Calculated properties

Q: What does HSE06-D3(BJ)//r2SCAN+rVV10 with a CCSD(T) cluster correction give for the etch step (*O)SiF3 + CHF3(g) → *OCHF2 + SiF4(g) (CHF3 breaking the last Si-O back bond; once the site has reacted with 2 HF) on amorphous SiO2 with 4.1 F per nm² (at the Si that starts bonded to F at 1.56, F at 1.57, F at 1.57 and O at 1.60 Å, whose 1.60 Å bond breaks, 1.45 nm² cell) (remark: not checked against measurements; a better way to the gas may need less; one patch of a glass that a learned potential made; one site of one small amorphous model; the surface is metastable, as it has a lower form)?
A: The desorption energy of the gas-phase product is 0.26 eV.

Task: estimate the HSE06-D3(BJ)//r2SCAN+rVV10 result for the etch step (*Si)SiF3 + Cl(g) → *Si• + SiClF3(g) (Cl• breaking the last Si-Si back bond; once the site has reacted with 2 F2) on Si(110) capped by a monolayer of F, one on each topmost Si (1.25 nm² cell) (remark: not checked against measurements).
Answer: E_des of the gaseous product 0.29 eV